Computed values

MnPtAu₂ (I4/mmm) by DFT (PBE) -> density 16.23 g/cm³, energy above competing phases 104 meV/atom, cohesive energy 4.01 eV/atom, states at Fermi level 0.33 per eV per atom
ErCo₂B₂ (I4/mmm) by DFT (PBE) -> formation energy -0.59 eV/atom
MnSnO3(OH) (Cc) by a study of an altermagnet's splitting in HSE06 (with r2SCAN+rVV10's k-mesh correction) -> mean altermagnetic splitting in HSE06 0.064 eV
CoMn(TeO₃)₂ (Cm) by r2SCAN+U -> volume 15.5 Å³/atom
BeFe2O4 (C2) by r2SCAN+U -> net magnetic moment 0.00 μB/atom
CoBe₃ (Pm-3m) by r2SCAN meta-GGA -> net magnetic moment 0.00 μB/atom
BaHgSe₂ (Pbcm) by r2SCAN+rVV10 -> net magnetic moment 0.00 μB/atom
BaBeF4 (Pnma) by PBE0 -> net magnetic moment 0.00 μB/atom